Formula & Space group & Case & Functional & Calculated direct band gap [eV] \\
\hline
Na2YSbTe4 & P2/m & - & TASK & 1.983 \\
Cd$_{2}$AsI & I-42d, tetragonal & P = 2 GPa & GLLB-SC & 1.508 \\